Ag2CuAl2 (C2/m), (001) surface, 4.6 Å film by PET-OMat-S (machine-learned potential) -> surface energy γ 0.98 J m-2
orthorhombic barium orthosilicate (Pnma), neutral Vac_Ba (20-fold site), 28-atom cell, μi = μi(pure element) by r²SCAN+D4 -> formation energy E_f 9.36 eV
ZrTiN2 (P-6m2), (11-20) surface, 9.1 Å film by SevenNet-0 (machine-learned potential) -> surface energy γ 2.03 J m-2
rhombohedral tungsten disulfide, ultrathin sheet, number of layers: 2 by PBEsol+D3(BJ)-ATM+SOC -> average electron effective mass 0.57 m₀
chalcopyrite BeSiAs2 (I-42d), (110) surface, 7.5 Å film by LAK -> EA 4.64 eV
HfNbO4 (Pmmn) by GGA-PBE -> unit cell dimension a 3.575 Å, unit-cell edge length b 3.592 Å, cell parameter along the c axis 10.38 Å, theoretical density 8.352 g/cm³, average nearest-neighbor distance 2.050 Å, shortest interatomic distance d_min 2.038 Å
NiAl5 (C2/m), (100) face, t_film = 20.0 Å by GGA-PBE -> electronic density of states near the Fermi level (within about 0.2 eV) 0.400 states/eV per atom
CdHgSe2 (P-4m2) by Stillinger-Weber (force field) -> average volume per atom 27.9 Å^3/atom
Ga3AlP4 (Pmm2), neutral Al_Ga (site 2 of 2), 32-atom cell, μi = μi(pure element) by SevenNet-0 (machine-learned potential) -> formation energy E_f -0.47 eV
CuSnO2 (P4mm), ultrathin sheet, number of layers: 4 by GGA-PBE (remark: doubtful) -> electron work function 5.07 eV
In3Al2NAs4 (R3m), (010) surface, 4.0 Å film by GGA-PBEsol -> average nearest-neighbor distance 2.342 Å, height difference between the highest and lowest nuclei in the film 3.000 Å, shortest interatomic distance d_min 2.064 Å
PtSSe (C2/m), Sb_S, 1/12 substitution by r²SCAN (remark: doubtful: it includes the strain energy of another functional's geometry) -> substitutional energy 0.09 eV
Al4PSb3 (Pmm2) by PET-OMAD-S+D3(BJ) (machine-learned potential) -> average volume per atom 25.8 Å^3/atom
TaNb5N6 (P-62m), (10-10) surface, 8.9 Å film by r²SCAN -> surface energy γ 3.20 J m-2
NiCu (Pm-3m) by LDA -> theoretical band gap 0.00 eV
H2NiO2 (P-3m1), sheet, 1 layer by PW91 -> total magnetic moment per atom 0.40 μB/atom